Computed values

[HSE06] Lu4AsTe3 (space group No. 65) (remark: doubtful: it includes the strain energy of another functional's geometry): ΔE_f = -1.4 eV per atom
[N12] CaZrN2 (space group No. 74) (remark: doubtful: it includes the strain energy of another functional's geometry): ΔE_f = -1.2 eV per atom
[vdW-DF3-opt2] AuPd4 (space group No. 139) (remark: doubtful: it includes the strain energy of another functional's geometry): ΔE_f = 0.0 eV per atom
[SevenNet-0 (machine-learned potential)] SmAgAuGa2 (space group No. 129): ΔE_f = -0.5 eV per atom
[MACE-MPA-0 (machine-learned potential)] NaMg4PAs2 (space group No. 123): ΔE_f = -0.6 eV per atom
[PBEsol] CuIrNiAl (space group No. 47): ΔE_f = -0.4 eV per atom
[rVV10] CS2 (space group No. 167): ΔE_f = 0.1 eV per atom
[MACE-MPA-0 (machine-learned potential)] MnCu3Al2 (space group No. 123) (remark: not the ground state): ΔE_f = -0.1 eV per atom
[PBEsol] Hf3Sn (space group No. 221): ΔE_f = -0.3 eV per atom
[r2SCAN+D3(BJ)] Ti2SiPTe2 (space group No. 115): ΔE_f = -0.8 eV per atom
[RPA@PBEsol] tetragonal Pt2Si (remark: doubtful: it includes the strain energy of another functional's geometry): ΔE_f = -0.7 eV per atom; vs expt.: formation enthalpy -213 kJ/mol (298 K)
[MACE-MPA-0 (machine-learned potential)] Hf2TiS2Se4 (space group P3m1) (remark: doubtful: it includes the strain energy of another functional's geometry): ΔE_f = -1.3 eV per atom
[LDA] MnPb2 (space group I4/mcm) (remark: not the ground state): ΔE_f = 0.3 eV per atom
[BEEF-vdW] SbTaO4 (space group No. 36) (remark: doubtful: it includes the strain energy of another functional's geometry): ΔE_f = -2.2 eV per atom
[LDA] Cr2AlInSe6 (space group No. 8), spins ferromagnetic (remark: doubtful: it includes the strain energy of another functional's geometry): ΔE_f = -0.5 eV per atom
[PBEsol] FeB-type MnB (space group Pnma): ΔE_f = -0.1 eV per atom; vs expt.: formation enthalpy -75.3 kJ/mol (298 K)
[PBEsol] Ga4B2As5Sb (space group No. 156): ΔE_f = 0.0 eV per atom
[r2SCAN+D3(BJ)] C10H10AuN2S8 (space group No. 2): ΔE_f = 0.0 eV per atom
[HSE06] KInBa2Br6 (space group No. 146): ΔE_f = -2.0 eV per atom
[r²SCAN] MnMoO4 (space group No. 125) (remark: not the ground state): ΔE_f = -2.1 eV per atom; vs expt.: MnMoO4 (C2/m): formation enthalpy -284.8 kcal/mol (298 K, solution calorimetry)
[HSE06] Ba2ScBiO6 (space group No. 148): ΔE_f = -2.5 eV per atom
[LDA] Bi2PbO5 (space group Cmc21) (remark: doubtful: it includes the strain energy of another functional's geometry): ΔE_f = -1.3 eV per atom
[PBEsol] Li3Zn (space group No. 225): ΔE_f = -0.1 eV per atom
[PBEsol] Cs3KRb2O6 (space group No. 44): ΔE_f = -1.1 eV per atom
[TM] Si9C7 (space group No. 156) (remark: doubtful: it includes the strain energy of another functional's geometry): ΔE_f = 0.4 eV per atom
[PET-MAD-S 1.6+D3(BJ) (machine-learned potential)] MgHg5S2Te4 (space group No. 156): ΔE_f = -0.3 eV per atom
[LDA] Pt2VNiGe2 (space group No. 115) (remark: doubtful: it includes the strain energy of another functional's geometry): ΔE_f = -0.3 eV per atom
[LDA] Ni8PdAu3 (space group No. 187) (remark: doubtful: it includes the strain energy of another functional's geometry): ΔE_f = 0.3 eV per atom
[BEEF-vdW] Y2Ti2Rh3 (space group R-3m): ΔE_f = -0.7 eV per atom
[r2SCAN-L] HfV2SiC4 (space group No. 156): ΔE_f = -0.1 eV per atom
[SCAN+rVV10] Mo2NbSe2Te4 (space group P3m1) (remark: doubtful: it includes the strain energy of another functional's geometry): ΔE_f = -0.5 eV per atom
[HSE06+D3(BJ)] Ti3S5Te (space group P31m) (remark: doubtful: it includes the strain energy of another functional's geometry): ΔE_f = -1.4 eV per atom